DFT results

Calculations on BaAuGa [P63/mmc] with DFT (LDA) yield a magnetic moment per atom of 0.00 μ_B/atom.
With DD-r2SCANH with spin-orbit coupling, we obtain for Ba2Si3O8 [P21] a bandgap difference (lowest direct − fundamental, DD-r2SCANH) of 0.00 eV.